When a Cl atom (bonded to 3 Co of the surface) of reacted MoCl5 (split into Cl4Mo (on Co) and Cl (on Co)) on adsorbate-free Co(0001) (coverage 1.19 per nm²) is calculated with r²SCAN on r²SCAN+rVV10 geometries (remark: other products may be lower), the initial-state Bader charge of Cl (no core hole) is -0.52 e, the Bader charge on Cl in the core-hole state, including the charge of the hole is -0.03 e and the Bader electrons gained by the adsorbate upon core-hole creation (overestimates the charge transfer) is 0.63.
When the first transition state in the aqueous oxidation of the Si-Si bond of Si(GeH3)(SiH3)(OH)-SiH3 (a cluster model of SiGe) by HO2⁻ (3 further explicit waters, etchant at 1 mol/L, multistep oxidation; at this point: Si-O forms) is calculated with B3LYP-D4/C-PCM, the Si–Si distance to the leaving group is 2.345 Å, the magnitude of the imaginary frequency ν‡ is 79 cm⁻¹, the forming Si–O bond distance is 2.375 Å and the angle between the incoming and leaving groups at the reaction center is 78 degrees.
When Si substituting for Mo at the Σ5 (310)[001] symmetric tilt grain boundary in bcc Mo (one Si atom per 0.31 nm² of boundary, pulled along its normal at 0 K with the lateral lattice held, 52-site bicrystal 5.2 Å across at its narrowest with boundaries 13 Å apart, strain counted from the clean bicrystal's length, tension positive) is calculated with DFT (PBEsol) (remark: not fully relaxed), the normal stress σ at a strain of 12.75% is 20.1 GPa, the normal stress σ at a strain of 13.5% is 20.4 GPa and the normal stress σ at a strain of 15% is 20.2 GPa.
When one Ar atom in hydrogenated amorphous silicon, with 10% H (modelled as H12Si108) (at one cell's lowest site, centred 2.57 Å from the nearest atom of the undisturbed glass, closest contact Ar to H 2.65 Å) is calculated with r²SCAN+rVV10 (remark: not checked against measurements; a learned potential made the glass), the solution energy (relative to the free gas, negative if bound) is -0.23 eV and the vibrational zero-point contribution to the solution energy E$_{sol}$ is 0.01 eV.
We ran PBEsol ΔSCF on r²SCAN+rVV10 geometries on a surface Ir atom (bonded to 9 Ir, and to N of the adsorbate; 0.2 Å above the adsorbate-free surface's top heavy atom; one of 2 alike) beside intact adsorbed Ta(NMe2)5 on adsorbate-free Ir(111) (coverage 0.98 per nm²) (remark: its lab check passed, but had no case like this; partly dissociated, with a bond stretched by over 18%) and found that its Ir 4f7/2 binding energy (referenced to the Fermi level, calibrated to one measured line) is 60.62 eV and its Ir 4f7/2 CLS relative to the substrate component is -0.18 eV.
When V_O near the orthorhombic Hf$_{0.5}$Zr$_{0.5}$O$_{2}$(100)/amorphous SiO$_{2}$ interface (0.7 Å into the orthorhombic Hf0.5Zr0.5O2 from interface 1, total charge +2, reaction: H in the O vacancy + H on a nearby anion → the vacancy + H2) is calculated with HISS (remark: one path at one site in one model; not checked against measurements), the E$_{TS}$ − E$_{IS}$ is 1.26 eV, the reverse barrier is 0.30 eV and the ΔE = E$_{final}$ − E$_{initial}$ is 0.96 eV.
When the reaction HfCl* + 3 F* → Hf vacancy + HfF3Cl(g) at a top Hf atom (originally bonded to already come out onto the surface, 6.3 Å from its site, and has 6 F) on HfO$_{2}$(-111) (monoclinic, fluorinated surface, 18.3 F/nm²) (in a rebuilt form of the surface, 1.31 nm² cell) is calculated with HSE06-D3(BJ)//r²SCAN+rVV10 (remark: not checked against measurements; the surface has many rebuilt forms, and lower ones may exist; the surface is metastable, as it has a lower form), the ΔE$_{des}$ of the etch product is 2.64 eV.
When the Al adatom on Al/Cu-terminated D513 Cu2Al3(10-10) (ideal cut, lowest-energy termination) is calculated with RPBE + transition-state theory with r²SCAN vibrations (remark: the same calculation in r2SCAN missed its lab check on pure metals' adatoms; this ideal face wouldn't be stable in equilibrium), the log10 D$_{defect}$ (cm²/s) at 300 °C, ∥ [010] is -9.5.